{"formula": "Fe7Co2", "sg": "P-3m1", "case": "(10-10) surface, 3.4 Å film", "xc": "r²SCAN", "work function [eV]": 4.02}